hybrid DFT (HSE06) run on Lu3ScO6 (R-3, no. 148) finished: net magnetic moment μ = 0.00 μB per atom